Calculated properties

r²SCAN on r²SCAN+rVV10 geometries run on 2H-MoS2:Sb (P63/mmc, [Sb] = 3.7×10²⁰ cm⁻³, 1% of S sites), bulk layered crystal, periodic array of neutral dopants, at the undoped r2SCAN+rVV10 lattice, no spin-orbit coupling (remark: not checked against measurements) finished: Fermi level below the valence band edge (undoped host with as many holes in jellium) = 0.240 eV
LAK on r²SCAN geometries run on BAs (F-43m) with Be on 6.25% of the B sites (2.3×10²¹ cm⁻³), periodic array of neutral dopants, at the undoped r2SCAN lattice, no spin-orbit coupling (remark: not checked against measurements; the Fermi level is uncertain) finished: Fermi level below the valence band edge = 0.546 eV, Fermi level below the conduction band edge = 2.182 eV
TASK on r²SCAN geometries run on BP (F-43m) with 3.12% of the B atoms replaced by Be (1.3×10²¹ cm⁻³), periodic array of neutral dopants, at the undoped r2SCAN lattice, no spin-orbit coupling (remark: not checked against measurements) finished: Fermi level below the valence band edge = 0.387 eV, Fermi level below the conduction band edge = 1.799 eV
LAK on r²SCAN geometries run on B-doped Si3Ge (P-4m2, 0.521% of Si sites substituted, 1.9×10²⁰ cm⁻³), ordered alloy, periodic array of neutral dopants, site beside 4 Si, at the undoped r2SCAN lattice, site symmetry -42m, no spin-orbit coupling (remark: not checked against measurements; another form is close in energy, and other methods may prefer it) finished: Fermi level below the valence band edge (undoped host with as many holes in rigid bands) = 0.120 eV, density of states at the Fermi level (undoped host with as many holes in rigid bands) = 2.6e+21 per eV per cm³
r²SCAN run on Be-doped Ge (Fd-3m, 6.8×10²⁰ cm⁻³, 1.56 at.% substitutional Be), periodic array of neutral dopants, at the undoped r2SCAN lattice, no spin-orbit coupling, conduction band edge taken at L (remark: not checked against measurements) finished: Fermi level below the valence band edge (undoped host with as many holes in rigid bands) = 0.495 eV, density of states at the Fermi level (undoped host with as many holes in rigid bands) = 4.8e+21 per eV per cm³
TASK on r²SCAN geometries run on Zn-doped GaAlAs2 (P-4m2, 3.12% of Ga sites substituted, 3.4×10²⁰ cm⁻³), ordered alloy, periodic array of neutral dopants, at the undoped r2SCAN lattice, no spin-orbit coupling (remark: not checked against measurements) finished: Fermi level below the valence band edge = 0.121 eV, Fermi level below the conduction band edge = 2.096 eV
r²SCAN run on ZnTe (F-43m) with Sb on 1.56% of the Te sites (2.8×10²⁰ cm⁻³), periodic array of neutral dopants, at the undoped r2SCAN+rVV10 lattice, no spin-orbit coupling (remark: not checked against measurements) finished: Fermi level below the valence band edge (undoped host with as many holes in rigid bands) = 0.102 eV, density of states at the Fermi level (undoped host with as many holes in rigid bands) = 4.2e+21 per eV per cm³